We ran OFR2 on Ti3Cu2AgAl9 [#146] (remark: doubtful: it includes the strain energy of another functional's geometry) and found that its energy of mixing ΔE_mix (reference states: TiCuAl3 and TiAgAl3, both in space group P3m1) is 3.660 meV per atom.